crystal, symmetry, system, functional, result
Sc12HfAl3, "P4/mmm, #123", -, r2SCAN, electron occupation of the 3d subshell per scandium atom 1.9; E_F-referenced center of mass of the occupied Sc 3d partial DOS -1.04 eV; electron occupation of the 5d subshell per hafnium atom 3.2; E_F-referenced center of mass of the occupied Hf 5d partial DOS -0.91 eV; electron occupation of the 3p subshell per aluminum atom 2.8; E_F-referenced center of mass of the occupied Al 3p partial DOS -1.84 eV
C6H18FeHgN4S5Sb2, "P-1, #2", -, r2SCAN+rVV10, magnetic moment per atom 0.00 μB per atom
Zr6RuSe2, "P-62m, #189", -, r2SCAN, interband ε_2 at 0.5 eV 52; interband ε_2 at 0.75 eV 53; interband ε_2 at 1 eV 42; interband ε_2 at 1.25 eV 34; interband ε_2 at 1.5 eV 36; interband ε_2 at 2 eV 25
La2Cu3AuGa4, "P-4m2, #115", -, r2SCAN, "real relative permittivity (n² − k²) at 633 nm -5.9; optical dielectric constant (imaginary part, 633 nm) 17"
Ca2SBr2, "R-3m, #166", -, r2SCAN+rVV10 shifted to the HSE06 gap, refractive index in the long-wavelength limit 1.90; high-frequency dielectric constant 3.60; RI at 589 nm 1.94; Δn(λ → ∞) 0.021; optical birefringence at 589 nm 0.023; Abbe number (ν_d) 28
La2IrZn2, "C2/m, #12", -, r2SCAN, calculated bandgap 0.00 eV
Tl6WO12, "R-3, #148", -, HSE06, calculated bandgap 1.37 eV
Mg2HfZn3, P4/mmm, -, r2SCAN, Mg–Zn nearest-neighbor distance 2.80 angstrom; Hf–Zn nearest-neighbor distance 2.86 angstrom
LaTe, P63/mmc, -, r2SCAN+rVV10, "real relative permittivity (n² − k²) at 633 nm 2.3; optical dielectric constant (imaginary part, 633 nm) 2.9"
Mg6Pd2Ga, "Immm, #71", -, r2SCAN, density of states at the Fermi level 0.34 per eV per atom
CrPSe3S, C2/m, -, r2SCAN+rVV10, P–S nearest-neighbor distance 2.09 angstrom; P–Se nearest-neighbor distance 2.18 angstrom; Cr–S nearest-neighbor distance 2.44 angstrom
HfZrSb, "I4/mmm, #139", -, r2SCAN, "real relative permittivity (n² − k²) at 633 nm -3.6; optical dielectric constant (imaginary part, 633 nm) 18"
WPd4Pt, "P2/m, #10", -, r2SCAN, reflectivity for light of wavelength 450 nm 67 %; reflectivity for light of wavelength 550 nm 67 %; reflectivity for light of wavelength 633 nm 68 %; reflectivity for light of wavelength 650 nm 68 %
MgRuZn6, "C2/m, #12", 99Ru Mössbauer spectroscopy, r2SCAN, isomer shift (IS) at the Ru site relative to Ru metal -0.65 mm/s; Ru quadrupole coupling constant -0.24 mm/s; ruthenium electric field gradient (V_zz) -3.16 ×10²¹ V/m²; EFG asymmetry (Ru) 0.26
YNi2Al3, "P6/mmm, #191", -, r2SCAN, average atomic basin volume of yttrium from Bader analysis 15.4 Å³; average atomic basin volume of nickel from Bader analysis 22.2 Å³; average atomic basin volume of aluminum from Bader analysis 11.4 Å³
RbKBa2Br6, R3, -, r2SCAN+rVV10, calculated bandgap 5.05 eV
VMn2Pd9, P4/mmm, -, r2SCAN, electron occupation of the 3d subshell per vanadium atom 3.6; E_F-referenced center of mass of the occupied V 3d partial DOS -2.01 eV; electron occupation of the 3d subshell per manganese atom 5.4; E_F-referenced center of mass of the occupied Mn 3d partial DOS -2.96 eV; electron occupation of the 4d subshell per palladium atom 9.3; E_F-referenced center of mass of the occupied Pd 4d partial DOS -2.85 eV
WFeSi, Pnma, -, r2SCAN, maximum ρλ over the transport axes 24.6 ×10⁻¹⁶ Ω m²
Y3Co4Si4, "I-43m, #217", -, r2SCAN, Co–Si nearest-neighbor distance 2.22 angstrom; Y–Si nearest-neighbor distance 2.90 angstrom
Ca2MgZnBi4, I-4m2, -, r2SCAN+rVV10, average imaginary part of the interband relative permittivity (800–2500 nm) 6.6
Sc4AuC2, Cmcm, -, r2SCAN, electron occupation of the 3d subshell per scandium atom 1.7; electron occupation of the 5d subshell per gold atom 9.6; E_F-referenced center of mass of the occupied Au 5d partial DOS -5.23 eV; electron occupation of the 2p subshell per carbon atom 3.5; E_F-referenced center of mass of the occupied C 2p partial DOS -1.94 eV
Ti2Co2Au, "P4/mbm, #127", -, r2SCAN, average atomic basin volume of titanium from Bader analysis 9.6 Å³; average atomic basin volume of cobalt from Bader analysis 14.5 Å³; average atomic basin volume of gold from Bader analysis 20.6 Å³
germanium(IV) sulfate, "R3, #146", -, r2SCAN, energy separation ΔE to the next valence band 0.00 eV
BaIn2GaSn, "Imm2, #44", -, r2SCAN, tin 5p density of states at the Fermi energy per eV per tin atom 0.17
C4H5N3BrCl, P-1, -, r2SCAN+rVV10, DOS effective mass m_d* of the conduction band 5.8 m_e; N_C (300 K) 3.5e+20 per cm³; energy difference between the first and second conduction bands 0.24 eV; hole effective mass 1.7 m_e; DOS effective mass m*_DOS (holes) 3.0 m_e; effective valence band density of states (300 K) 1.3e+20 per cm³
MgVRu2, "P4/mmm, #123", -, r2SCAN, free-carrier plasma energy without interband screening 5.12 eV; lowest bare plasma energy over all polarisations 3.67 eV; lowest-energy plasmon 13.61 eV; α_s (opaque sample) 39 %; fraction of daylight transmitted by a 10-nm-thick film 13 %; hyperbolic spectral bandwidth Δ(ħω) 0.00 eV
Y2RuIrIn, Imm2, -, r2SCAN, "real relative permittivity (n² − k²) at 633 nm 2.2; optical dielectric constant (imaginary part, 633 nm) 15"
ZnMnSnF6, P-31c, -, r2SCAN+U, DOS effective mass m_d* of the conduction band 0.38 m_e; N_C (300 K) 5.8e+18 per cm³; energy offset of the next same-spin conduction band 1.28 eV; E_CBM(opposite spin) − E_CBM 0.21 eV; hole effective mass 1.7 m_e; DOS effective mass m*_DOS (holes) 1.7 m_e
Ag4InGa, "C2/m, #12", -, r2SCAN, interband ε_2 at 3 eV 8.7; interband ε_2 at 5 eV 3.3
VRu, Pmma, -, r2SCAN, electron occupation of the 3d subshell per vanadium atom 3.8; E_F-referenced center of mass of the occupied V 3d partial DOS -2.51 eV; electron occupation of the 4d subshell per ruthenium atom 7.3; E_F-referenced center of mass of the occupied Ru 4d partial DOS -3.18 eV
Ba2Pt4Ga3Bi, P-4m2, -, r2SCAN, E_f -0.81 eV atom⁻¹
CuRh3O6, "Cmmm, #65", -, r2SCAN+U, E_f -0.91 eV atom⁻¹